HSE06 on r2SCAN+rVV10 geometries run on HfO2 with the monoclinic P21/c structure and dual cation substitution by In (12.5%) and Nb (12.5%), zero external stress, random alloy modelled by one Hf24In4Nb4O64 SQS (remark: not checked against measurements) finished: top of the occupied states relative to that of the polar Pca2_1 phase, anion-aligned = 0.03 eV, conduction-band-minimum shift from the polar Pca21 phase's value, anion-aligned = -0.18 eV
transition-state theory with Eckart tunneling on PBE0-D3(BJ)//ωB97X-D3(BJ) run on the gas-phase reaction Si(OCH3)3(CH2CH2CH3) + SiH3OH → Si(OCH3)2(OSiH3)(CH2CH2CH3) + CH3OH, second reactant: a molecular model of a lone silanol, in its smallest model; surface modeled: silica (remark: not checked against measurements) finished: log10 of the high-pressure-limit rate constant (cm³ molecule⁻¹ s⁻¹) at 100 °C = -26.3, log10 of the high-pressure-limit rate constant (cm³ molecule⁻¹ s⁻¹) at 200 °C = -24.2, log10 of the high-pressure-limit rate constant (cm³ molecule⁻¹ s⁻¹) at 300 °C = -22.7, log10 of the high-pressure-limit rate constant (cm³ molecule⁻¹ s⁻¹) at 400 °C = -21.7
r2SCAN+rVV10 run on Rh(111) slab, initially bare, with H surface coverage of 12.1 atoms per square nanometre, removal of one surface atom as Rh(g), 0.75 nm² surface cell (remark: not checked against measurements; an upper bound; its electronic state is in doubt; r2SCAN+rVV10's magnetism here may be an artefact) finished: E_removal (easiest site found, any ligands from the surface) = 7.05 eV
PBEsol run on O-deficient, Al-doped monoclinic Hf0.5Zr0.5O2 (P21/c), 6.25% of cation sites holding Al and 1.56% of O sites empty for charge neutrality, film constrained in plane to the (001) net of the polar phase, biaxially strained by +3%, own lowest-energy orientation, alloy modeled by one Hf15Zr15Al2O63 SQS (remark: not checked against measurements) finished: ε_r^S (static, mean) = 19.2, low-frequency clamped dielectric constant normal to the film, long and twofold axes in-plane = 21.1, average high-frequency dielectric constant ε_∞ = 4.98, minimum principal static dielectric constant (clamped, constant strain) = 16.5, middle eigenvalue of the static dielectric tensor at fixed strain = 19.6, highest principal component of the static clamped-strain permittivity = 21.4